First-principles data

* Pca21 Hf₀.₅Zr₀.₅O₂ with S replacing 6.25% of the anions, σ = 0, Hf₁₆Zr₁₆O₆₀S₄ SQS (one configuration), homogeneous P reversal through Pbcm, O anions traversing the metal planes: r2SCAN+rVV10 mean travel of the anions relative to the cations 0.559 Å, effective charge of an anion over its travel -2.06 e
* amorphous Si2N2O with 1.7 NH2, 3.4 OH and 3.4 NH per nm², after adsorbing 5.1 HCl per nm², removal of one surface atom as NH3(g), 1.18 nm² cell: rev-vdW-DF2//r2SCAN+rVV10 (remark: not checked against measurements; a rebuilt layer, which a real surface needn't reach; an upper bound; one patch of a glass that a learned potential made; the starting surface has a lower form) removal energy (at the easiest site found, with any ligands taken from the surface) 1.59 eV
* surface reaction RuCl₄* → RuCl₃* + Cl* on aluminum-terminated RuAl(100) precovered with 4.7 C₂H₅/nm², supercell area of 1.07 nm²: harmonic transition-state theory on rev-vdW-DF2 (remark: this method missed its lab check on clean surfaces' barriers; the barrier may be too high, as the path starts above the reactants' lowest state; the layer rearranges into a higher form than its reference, and a lower one may exist; may be too fast, as any rise to the separated fragments isn't counted) log10 of the reaction probability per collision from the gas (300 °C, if the layer doesn't block it) 0.0
* H interstitial near SiO₂/Si(001) with 1.5% biaxial tension, 1.2 Å into the amorphous SiO2 from interface 1, bonded to 1 Si at charge +1, bonded to 1 H at charge -1, Fermi level at the VBM of Si, against H2 molecules: r²SCAN (remark: one site in one model; its rebonding leaves an atom further out short of a bond; the defect moves or rebonds away from this site; not converged with the cell's size; its depth differs with its charge; not checked against measurements) formation energy (charge -1) 1.58 eV
* gas-phase dissociative electron attachment e⁻ + CoCp(C2Me2) → Co(C2Me2) + Cp⁻, C2Me2: 2-butyne: PBE0-D3(BJ)//ωB97X-D3(BJ) (remark: not checked against measurements; a ground state's spin is unsure) thermochemical threshold energy at 0 K 2.30 eV
* monoclinic zirconium oxide (P2₁/c), C–Ta complex (C_{O}–Ta_{Zr}), net charge -1, at the O lattice position having 4 Zr atoms 2.15 to 2.27 Å away: r²SCAN (remark: such values missed their lab check) initial-state O 1s binding-energy shift from the perfect crystal (one atom 3.4 Å from the defect's centre, the lower in value of 2 sorts there) -0.29 eV, initial-state O 1s binding-energy shift from the perfect crystal (one atom 3.4 Å from the defect's centre, the higher in value of 2 sorts there) -0.20 eV, initial-state O 1s binding-energy shift from the perfect crystal (one atom 3.5 Å from the defect's centre) -0.20 eV, initial-state O 1s binding-energy shift from the perfect crystal (one atom 3.7 Å from the defect's centre) -0.21 eV, initial-state O 1s binding-energy shift from the perfect crystal (one atom 4.4 Å from the defect's centre) -0.26 eV, initial-state O 1s binding-energy shift from the perfect crystal (one atom 4.7 Å from the defect's centre) -0.30 eV
* amorphous multicomponent oxide with In, Ga and Zn cations in a mole ratio of 2:1:2, In atom (bonded to 6 O; 3.06 Å from the defect) at interstitial H (charge -1; as a hydroxyl; nearest metals Zn at 2.5 Å, In at 2.8 Å, In at 3.0 Å, In at 3.1 Å and Zn at 3.2 Å): r²SCAN (remark: not checked against measurements; a learned potential made the glass; metals trap two of the electrons, and in HSE06 such forms are almost never as stable as charge +1; without the cell's charged background, about 0.2 eV higher per unit of positive charge; with the core hole its sign may differ) initial-state In 1s binding-energy shift (relative to its element's mean in the defect-free film) 0.27 eV, initial-state In 1s binding-energy shift (relative to the same atom without the defect) -0.01 eV
* amorphous multicomponent oxide with In, Ga and Zn cations in a mole ratio of 4:1:1, O atom (bonded to 4 In; 2.76 Å from the defect) at two interstitial H from a split H2 (charge 0; as one H on metal and a hydroxyl; the metals nearest to either H are In at 1.8 Å, In at 2.6 Å, In at 2.6 Å, In at 2.6 Å and In at 2.7 Å): HSE06 on r2SCAN geometries (remark: such values missed their lab check; a learned potential made the glass; the sign means little, as η is near 1) quadrupole coupling C_Q of ¹⁷O -3.80 MHz
* vapor-phase conversion of Ir(CH₂CHCH₂)(CO)₂ into IrH(CH₂CHCH₂)(CH₃O)(CO)₂ via CH₃OH oxidative addition: ωB97M-V//ωB97X-D3(BJ) (remark: this method missed its lab check on transition metals' reaction enthalpies) reaction enthalpy at 298 K 15.2 kJ/mol, Gibbs energy of reaction at 100 °C and 1 bar 81.6 kJ/mol, Gibbs energy of reaction at 200 °C and 1 bar 99.5 kJ/mol, Gibbs energy of reaction at 300 °C and 1 bar 117.2 kJ/mol, Gibbs energy of reaction at 400 °C and 1 bar 134.8 kJ/mol
* HfO₂(001) (monoclinic, clean surface), ordered monolayer of the phosphonic acid C6H6F9O3P (R-PO(OH)2 → RPO3H* + H*, R = 1H,1H,2H,2H-perfluorohexyl, H* on a surface anion): BEEF-vdW on rev-vdW-DF2 geometries (remark: this kind of calculation missed its lab check; at one density or more, protons moved, so the layer isn't quite the equation's product; at one density or more, includes a rearrangement of the surface) packing density with the lowest energy per molecule (out of 1.9, 2.53 and 3.79) 1.90 molecules/nm²
* overall deposition reaction WOF₄(g) + 2 Al(CH₃)₃(g) → W(s) + 2 Al(CH₃)F₂(g) + CO(g) + 3 CH₄(g): ωB97M-V with measured sublimation enthalpies (remark: this method missed its lab check) reaction enthalpy at 298 K -4.38 eV
* c-C5H5(a) → c-[CCHCHCHCH](a) + H(a) on Rh(100): r2SCAN+rVV10//rev-vdW-DF2 (remark: not checked against measurements) reaction energy (each species adsorbed separately) 0.79 eV